Calculated properties

| compound | system | functional | remark | energy of the heaped or upright form less the flat-lying form [eV] |
|---|---|---|---|---|
| a 3-atom Fe cluster on monolayer MoS2 | unreacted with the surface | r2SCAN+rVV10 | this method missed its lab check; rests on an intact structure that is metastable against reacting with the surface | 0.30 |
| 3-atom Mo cluster on α-cristobalite SiO2(101) at 4.9 Cl nm⁻² | unreacted with the surface | r2SCAN+rVV10 | this method missed its lab check; rests on an intact structure that is metastable against reacting with the surface; the flat form isn't level | -0.05 |